Calculations on osmium dioxide (P42/mnm, #136) (under 2.5 GPa pressure) with DFT-PBEsol yield a K0 of 326 GPa.